Calculated properties

According to DFT-PBEsol, the (010) surface of orthorhombic Ni₂Si (5.6 Å thick layer) has a density of electronic states g(E) within roughly 0.2 eV on either side of the Fermi level of 0.612 states/eV per atom.
At the DFT-PBEsol level, the (010) surface of orthorhombic Sr₃Fe₂O₅ (space group Immm) (7.6 Å thick layer) shows a density of electronic states g(E) within roughly 0.2 eV on either side of the Fermi level of 0.441 states/eV per atom, a spin polarization near the Fermi level of -99.36 % and a largest local spin magnetic moment μ_spin of 2.833 μ_B.